DFT results

[MS2] TaNbS4 [I41md] (remark: doubtful: it includes the strain energy of another functional's geometry): mixing enthalpy with respect to P42/mnm NbS₂ and P42/mnm TaS₂ = -3.479 meV/atom